Simulation summary

We ran rev-vdW-DF2 on the reaction AlH(N(CH3)3)* → Al(N(CH3)3)* + H* on Al-terminated Al3Ti(110) (remark: this method missed its lab check; the saddle has no imaginary mode on a rigid slab) and found that its energy barrier for the surface reaction from the adsorbed initial state is 0.51 eV.

We ran PBEsol on HSE06 geometries on the Si-vacancy pair (Si_Al–V_Al) in sapphire (Al2O3) (charge +1, spin 3/2, about C3 symmetry, nucleus: Al with 6 O at 1.85 to 1.96 Å, 4.0 Å from the atom with the most spin, mean of 3 alike) (remark: the ground state is unsure; the isotropic part lacks core polarization) and found that its isotropic component of the aluminum-27 hyperfine interaction is 1.28 MHz and its ²⁷Al anisotropic hyperfine constant b (A∥ = a + 2b) is 0.75 MHz.